| Formula | Symmetry | System | Theory | Remark | Result |
|---|---|---|---|---|---|
| BaCuO3Sr | Imm2, #44 | - | r2SCAN meta-GGA | - | mean density of states in a window of roughly ±0.2 eV centred on EF 0.111 states/eV per atom |
| Ti4Cr2CN | P-3m1 | - | PW91 | - | mean density of states in a window of roughly ±0.2 eV centred on EF 0.695 states/eV per atom; spin polarization P close to the Fermi level -1.99 %; largest local spin magnetic moment μ_spin 2.184 μB |
| ordered WS0.5Se1.5 | - | nanosheet, in-plane uniaxial ε = +3%, ⊥ shortest lattice translation | SCAN | - | calculated Eg 1.52 eV |
| Co3CuTaW | R3m, #160 | - | DFT-LDA | - | cell parameter a 4.687 Å; c 11.23 Å; density 14.11 g/cm^3; mean nearest-neighbor separation 2.431 Å; min. Cu–1NN distance 2.306 Å; longest Cu–X distance (X = first-shell neighbor) 2.314 Å |
| AuBiTe2 | P3m1, #156 | - | SCAN | doubtful: it includes the strain energy of another functional's geometry | E_f 0.01 eV/atom |
| NaAlTe2 | I4/mcm | +3% uniaxial strain along [100] | SCAN | - | volume 29.0 Å³ per atom |
| O4SnTi | Pnc2, #30 | - | GGA-PBE | - | density 5.546 g/cm^3; mean nearest-neighbor separation 1.928 Å; cell parameter a 5.105 Å; b-axis lattice constant 4.700 Å; c 5.755 Å; average distance from the Sn site to its 7 nearest neighbors 2.257 Å |
| CCr5HfN5 | P3m1, #156 | - | MACE-MPA-0 (machine-learned potential) | - | E_f -0.49 eV/atom |
| PbSe4SiZn | I-4, #82 | - | PET-MAD-S 1.6+D3(BJ) (machine-learned potential) | without LO-TO splitting | maximum zone-center phonon frequency (no LO-TO splitting) 414 cm^-1 |
| AlGa5N6 | Cm, #8 | biaxial ε∥ = +1.2%, (001) plane | PET-OMAD-S (machine-learned potential) | - | strain energy 4.199 meV/atom; average of the two in-plane principal stresses (tension taken as positive) 4.853 GPa |
| gamma-CuTi | - | - | LDA (VWN) | - | mean density of states in a window of roughly ±0.2 eV centred on EF 0.627 states/eV per atom; avg. Fermi velocity vF 3.820 10⁵ m/s |
| ordered Sn0.5Si0.5O2 | I41md, #109 | - | r2SCAN0 | - | calculated Eg 5.56 eV |